Computed values

When Si (Fd-3m) is measured, the shear modulus is 66.7 GPa (298 K, Voigt-Reuss-Hill average) and the Young's modulus is 162 GPa. DFT-r2SCAN predicts that open-framework Si (Si24) in Cmcm, #63 has a shear modulus of 52 GPa and a Young's modulus of 130 GPa. r²SCAN+rVV10 predicts that BaBe8As2P4 in I-4m2 has a shear modulus of 67 GPa and a Young's modulus of 159 GPa. DFT-PBEsol predicts that Al8MgNi6SiTb2 in Cmmm, #65 has a shear modulus of 79 GPa and a Young's modulus of 195 GPa. DFT-r2SCAN predicts that AgAlBe2O4 in R-3m, #166 has a shear modulus of 92 GPa and a Young's modulus of 238 GPa.